Computed values

crystal & symmetry & case & theory & lowest optical phonon frequency at Γ (imaginary shown as negative) [cm-1] \\
\hline
ordered Mg$_{0.5}$Cd$_{0.5}$S$_{0.75}$Se$_{0.25}$ & Cmmm & -1% equibiaxial strain in (010) & PBE & 56.07 \\